Computed values

CaLaAsTe [#123], face: (0 0 1); a learned potential, on slabs that it relaxed and DFT didn't; mean surface energy of the equilibrium shape, from slabs that a learned potential relaxed and DFT didn't 0.56 J/m²; share of the equilibrium shape on its main form of face, from slabs that a learned potential relaxed and DFT didn't 63 %; flatness of the equilibrium shape, from slabs that a learned potential relaxed and DFT didn't 1.15; elongation of the equilibrium shape, from slabs that a learned potential relaxed and DFT didn't 1; sphericity of the equilibrium shape, from slabs that a learned potential relaxed and DFT didn't 0.80; share of the equilibrium shape on {001}, from slabs that a learned potential relaxed and DFT didn't 37 %
LuMgNi4 [F-43m]; DFT (r2SCAN); formation energy -0.37 eV/atom
Ra2HfTiO6 [Fm-3m]; DFT (r2SCAN); formation energy -3.42 eV/atom
Cu4Zn [I4/mmm], (103) surface; r2SCAN+rVV10; work function 4.71 eV
chalcopyrite BeSiAs2 [I-42d]; G0W0 from r2SCAN; theoretical band gap by G0W0 1.91 eV
SnMoAs22Te12Se24 [#1]; r2SCAN+rVV10 (remark: the magnetic order is undecided); net magnetic moment 0.03 μB/atom
NiZnAs [#216], H interstitial; DFT (r2SCAN); binding energy of one added H atom -0.85 eV; volume that one added H atom takes up 4.1 Å³; change of the cell's net moment with one H atom added 0.00 μB
TiTaSb3S4 [#1]; r2SCAN+D4; shear modulus 16 GPa; Young's modulus 41 GPa
BaAg2O4 [#88]; hybrid DFT (HSE06); theoretical band gap 2.47 eV
Ba2TiS4 [#62]; hybrid DFT (HSE06); theoretical band gap 2.98 eV
ZnBeSe2 [Pmn21]; hybrid DFT (HSE06); theoretical band gap 3.38 eV
ScNiAl [#62]; DFT (r2SCAN); mean energy of a set of vacancies 1.90 eV
LuTeBr [Pmmn], Se on Br's site; the study of a defect (r2SCAN+rVV10, against HSE06's band edges, with one trapped carrier's self-interaction removed); defect's formation energy in mid-gap, under the growth that favours it 0.49 eV
PbSnP4N8 [#7], (001) surface; r2SCAN+rVV10; surface energy 1.43 J/m2
Hf2GeN [#194], (10-11) surface; DFT (r2SCAN); work function 3.73 eV
MgPd4Cd3 [#139]; DFT (r2SCAN); formation energy -0.53 eV/atom
Ca3VO4 [#221]; r2SCAN+U; formation energy -2.94 eV/atom
Y2Hf3Te2 [#139]; DFT (r2SCAN); bulk modulus 79 GPa
HfTa2O3(PO4)2F2 [#4], start: r²SCAN; G0W0 from r2SCAN; least direct gap by G0W0 from r2SCAN 5.14 eV; excess of the least direct gap over the band gap by G0W0 from r2SCAN 0.00 eV
Ba3SnIr2O9 [#194]; DFT (r2SCAN); bulk modulus 146 GPa
MgNiO2 [#83]; HSE06, of the electrons alone, at long wavelengths; refractive index 1.996; birefringence 0.034
monoclinic GeAs; HSEsol; net magnetic moment 0.00 μB/atom
CrCoPt6 [Fm-3m]; DFT (r2SCAN); volume 14.7 Å³/atom
HgGaO2 [#12]; DFT (r2SCAN); density 9.26 g/cm³; energy above competing phases 20 meV/atom; cohesive energy 3.63 eV/atom
Cu11O12 [#12]; r2SCAN+U+rVV10; formation energy -0.73 eV/atom
Ti4Au2SiC2 [#194]; DFT (r2SCAN); formation energy -0.75 eV/atom
ScAlO3 perovskite [Pnma]; DFT (r2SCAN); electronic permittivity 4.11; lowest optical vibration at Γ 151 cm⁻¹; highest vibration at Γ, with the longitudinal shift 811 cm⁻¹
SrAl2O4 [P21]; DFT (r2SCAN); net magnetic moment 0.00 μB/atom
ZnHf2O5 [#63]; hybrid DFT (HSE06); theoretical band gap 5.69 eV
KMn8O16 [#85]; a learned potential, on slabs that it relaxed and DFT didn't; mean surface energy of the equilibrium shape, from slabs that a learned potential relaxed and DFT didn't 0.73 J/m²; share of the equilibrium shape on its main form of face, from slabs that a learned potential relaxed and DFT didn't 69 %; flatness of the equilibrium shape, from slabs that a learned potential relaxed and DFT didn't 1; elongation of the equilibrium shape, from slabs that a learned potential relaxed and DFT didn't 2.25; sphericity of the equilibrium shape, from slabs that a learned potential relaxed and DFT didn't 0.83
ScCuSn [P63mc]; hybrid DFT (HSE06); volume 19.2 Å³/atom
Ti2OsIr2Ge2 [I-42d], (101) surface; DFT (r2SCAN) (remark: may be polar); surface energy 2.13 J/m2